formula & symmetry & system & method & result \\
\hline
HfMo2N3 & C2/m, monoclinic & - & WC & near-Fermi-level density of states (DOS, window half-width ≈ 0.4 eV) 0.361 states/eV per atom \\
Sc3AlN4 & C2/m & -1.6% biaxial strain in the (001) plane & LDA & cell volume per atom 10.0 Å³/atom \\